compound	system	theory	remark	result
a-InGaZnO (In:Ga:Zn = 3:2:1)	O atom (bonded to 2 In, 1 Ga and 1 Zn; 3.51 Å from the defect) at an O vacancy holding one H (charge -1; as H on metal; the missing O was bonded to 1 In and 2 Ga; nearest metals Ga at 1.8 Å, In at 2.4 Å, Ga at 2.8 Å, In at 3.4 Å and Ga at 3.5 Å)	HSE06 on r²SCAN geometries	such values missed their lab check; a learned potential made the glass; it may ionize in a larger cell; metals trap two of the electrons, and in HSE06 such forms are almost never as stable as charge +1	¹⁷O C_Q 2.60 MHz
a-Ga-Zn-O (cation ratio Ga:Zn = 1:1)	O atom (bonded to 2 Ga and 2 Zn; to 2 Ga and 1 Zn without the defect; 3.65 Å from the defect) at an O vacancy (charge +2; the missing O was bonded to 1 Ga and 3 Zn; nearest metals Ga at 2.2 Å, Zn at 2.7 Å, Zn at 2.8 Å, Zn at 2.8 Å and Zn at 3.1 Å)	r2SCAN meta-GGA	such values missed their lab check; a learned potential made the glass; includes a lasting rearrangement of the glass	¹⁷O C_Q 2.44 MHz; quadrupolar asymmetry 0.82
a-InGaZnO (In:Ga:Zn = 2:1:3)	O atom (bonded to 2 In and 1 Zn; 3.86 Å from the defect) at interstitial H (charge +1; as a hydroxyl; nearest metals Zn at 2.2 Å, Zn at 2.4 Å, Zn at 2.4 Å, Zn at 2.5 Å and Zn at 3.2 Å)	r2SCAN meta-GGA	such values missed their lab check; a learned potential made the glass; includes a lasting rearrangement of the glass	¹⁷O C_Q -2.02 MHz; quadrupolar asymmetry 0.28
amorphous In-Ga-Zn oxide (In:Ga:Zn = 1:1:2)	O atom (bonded to 2 In and 2 Zn; 2.92 Å from the defect) at an O vacancy holding two H (charge 0; as two H on metals; the missing O was bonded to 1 Ga and 2 Zn; nearest metals Ga at 1.9 Å, Zn at 1.9 Å, Zn at 2.1 Å, Zn at 3.1 Å and Ga at 3.3 Å)	r2SCAN meta-GGA	such values missed their lab check; a learned potential made the glass	¹⁷O C_Q -3.24 MHz; quadrupolar asymmetry 0.82
a-InGaZnO (In:Ga:Zn = 1:4:1)	O atom (bonded to 3 Ga; 2.67 Å from the defect) at interstitial H (charge -1; as a hydroxyl; nearest metals Zn at 2.4 Å, Ga at 2.4 Å, Ga at 2.4 Å, Ga at 2.5 Å and Ga at 2.7 Å)	HSE06 on r²SCAN geometries	such values missed their lab check; a learned potential made the glass; metals trap two of the electrons, and in HSE06 such forms are almost never as stable as charge +1; includes a lasting rearrangement of the glass	¹⁷O C_Q 4.83 MHz
a-Ga-Zn-O (cation ratio Ga:Zn = 1:5)	O atom (bonded to 1 Ga and 2 Zn; 1.61 Å from the defect) at interstitial H (charge +1; as a hydroxyl; nearest metals Ga at 2.4 Å, Zn at 2.4 Å, Zn at 2.5 Å, Ga at 2.6 Å and Zn at 2.7 Å)	HSE06 on r²SCAN geometries	such values missed their lab check; a learned potential made the glass	¹⁷O C_Q 3.62 MHz
amorphous In-Ga oxide (In:Ga = 2:1)	O atom (bonded to 3 In and 1 Ga; 3.95 Å from the defect) at interstitial H (charge -1; as a hydroxyl; nearest metals Ga at 2.4 Å, In at 2.5 Å, In at 2.7 Å, In at 2.9 Å and In at 3.0 Å)	HSE06 on r²SCAN geometries	such values missed their lab check; a learned potential made the glass; the structure isn't a minimum in HSE06; it may ionize in a larger cell; metals trap two of the electrons, and in HSE06 such forms are almost never as stable as charge +1	¹⁷O C_Q -2.30 MHz
glassy InGaZnO4	O atom (neighbours Ga at 1.91 Å (which has 3 O), Zn at 1.97 Å (4 O), In at 2.20 Å (6 O), Zn at 2.24 Å (5 O); 2.88 Å from the defect) at an O vacancy holding one H (charge -1; as H on metal; the missing O was bonded to 1 In, 1 Ga and 1 Zn; nearest metals Zn at 1.7 Å, In at 1.9 Å, Ga at 2.3 Å, Ga at 2.6 Å and Ga at 3.1 Å)	HSE06 on r²SCAN geometries	such values missed their lab check; a learned potential made the glass; it may ionize in a larger cell; metals trap two of the electrons, and in HSE06 such forms are almost never as stable as charge +1	¹⁷O C_Q -1.59 MHz; quadrupolar asymmetry 0.88
amorphous In-Ga oxide (In:Ga = 1:2)	O atom (bonded to 3 In at 2.05 to 2.09 Å), defect-free, quenched sample 8	r2SCAN meta-GGA	such values missed their lab check; a learned potential made the glass	¹⁷O C_Q 5.31 MHz; quadrupolar asymmetry 0.73
a-Ga-Zn-O (cation ratio Ga:Zn = 1:2)	O atom (bonded to 2 Ga and 1 Zn; to 2 Ga and 2 Zn without the defect; 2.67 Å from the defect) at interstitial H (charge +1; as a hydroxyl; nearest metals Zn at 2.3 Å, Zn at 2.4 Å, Ga at 2.5 Å, Zn at 2.5 Å and Zn at 2.5 Å)	HSE06 on r²SCAN geometries	such values missed their lab check; a learned potential made the glass	¹⁷O C_Q 4.99 MHz
a-Ga-Zn-O (cation ratio Ga:Zn = 2:1)	O atom (bonded to 3 Ga at 1.83 to 1.96 Å), sample 6, generated by quenching, no defect introduced	HSE06 on r²SCAN geometries	such values missed their lab check; a learned potential made the glass	¹⁷O C_Q 5.68 MHz
a-Ga-Zn-O (cation ratio Ga:Zn = 5:1)	O atom (bonded to 2 Ga and 1 Zn at 1.80 to 1.95 Å), sample 7, generated by quenching, no defect introduced	r2SCAN meta-GGA	such values missed their lab check; a learned potential made the glass	¹⁷O C_Q 4.25 MHz; quadrupolar asymmetry 0.49
a-In-Zn-O (cation ratio In:Zn = 1:1)	O atom (bonded to 1 In and 2 Zn; 2.84 Å from the defect) at interstitial H (charge -1; as H on metal; nearest metals Zn at 1.6 Å, In at 2.0 Å, Zn at 2.4 Å, Zn at 2.7 Å and Zn at 3.1 Å)	HSE06 on r²SCAN geometries	such values missed their lab check; a learned potential made the glass; usually not the lowest form at this charge; includes a lasting rearrangement of the glass	¹⁷O C_Q 3.83 MHz
a-InGaZnO (In:Ga:Zn = 2:3:1)	O atom (bonded to 1 In and 2 Ga; 2.47 Å from the defect) at an O vacancy holding one H (charge -1; as H on metal; the missing O was bonded to 2 In and 1 Ga; nearest metals In at 1.6 Å, Ga at 2.4 Å, In at 2.4 Å, Ga at 2.8 Å and Zn at 3.1 Å)	r2SCAN meta-GGA	such values missed their lab check; a learned potential made the glass; metals trap two of the electrons, and in HSE06 such forms are almost never as stable as charge +1	¹⁷O C_Q 5.79 MHz; quadrupolar asymmetry 0.52
a-In-Ga-O (cation ratio In:Ga = 1:5)	O atom (bonded to 3 Ga; 2.75 Å from the defect) at an O vacancy holding one H (charge +1; as H on metal; the missing O was bonded to 1 In and 2 Ga; nearest metals Ga at 2.0 Å, In at 2.1 Å, Ga at 3.0 Å, Ga at 3.1 Å and Ga at 3.6 Å)	LAK on r²SCAN geometries	such values missed their lab check; a learned potential made the glass	¹⁷O C_Q 4.21 MHz
a-In-Ga-O (cation ratio In:Ga = 3:1)	O atom (bonded to 2 In and 1 Ga at 1.82 to 2.14 Å), sample 5, generated by quenching, no defect introduced	HSE06 on r²SCAN geometries	such values missed their lab check; a learned potential made the glass	¹⁷O C_Q 4.18 MHz
amorphous In-Zn oxide (In:Zn = 5:1)	O atom (bonded to 3 In and 1 Zn at 2.11 to 2.19 Å), defect-free, quenched sample 6	HSE06 on r²SCAN geometries	such values missed their lab check; a learned potential made the glass	¹⁷O C_Q 1.56 MHz
glassy Ga2O3	O atom (bonded to 3 Ga at 1.84 to 2.00 Å) (the higher in coupling of 2 such), sample 8, generated by quenching, no defect introduced	r2SCAN meta-GGA	such values missed their lab check; a learned potential made the glass; the sign means little, as η is near 1	¹⁷O C_Q 5.78 MHz; quadrupolar asymmetry 0.95